DFT results

* InGaZnO₄ (amorphous, low density, 4.75 g/cm³), O atom (bonded to 3 Ga; 2.10 Å from the defect) at an O vacancy (charge +2; the missing O was bonded to 2 In and 1 Ga; nearest metals Ga at 2.0 Å, In at 2.4 Å, Zn at 2.8 Å, Ga at 2.8 Å and In at 2.8 Å): HSE06 on r2SCAN geometries (remark: such values missed their lab check; a learned potential made the glass; includes a lasting rearrangement of the glass) oxygen-17 quadrupolar coupling C_Q 6.06 MHz